Calculated properties

| Crystal | Symmetry | Method | Lowest zone-centre optic mode frequency (negative when imaginary) [cm-1] |
|---|---|---|---|
| GaLi2BS4 | No. 82 | MACE-MPA-0+D3(BJ) (machine-learned potential) | 117.2 |
| Pb3CaSe4 | No. 65 | PBEsol | 37.30 |
| Li4SrBa | No. 71 | r²SCAN | -60.03 |
| VMoS2Se2 | No. 187 | rVV10 | 28.33 |